Calculated properties

## monoclinic hafnium oxide in P2₁/c, Irᵢ, charge +2, spin 1/2, about Ci symmetry, nucleus: Hf with 7 O at 2.04 to 2.25 Å and 1 Ir at 2.58 Å, 2.58 Å from the atom with the most spin, mean of 2 alike
hybrid DFT (HSE06) results
remark: hardly checked against measurements for such a metal; the isotropic part lacks core polarization
¹⁷⁷Hf HFC principal value A_ii (lowest in magnitude): -3.04 MHz
intermediate-magnitude principal value of the ¹⁷⁷Hf hyperfine tensor: -4.08 MHz
¹⁷⁷Hf principal hyperfine coupling constant (largest in magnitude): -4.89 MHz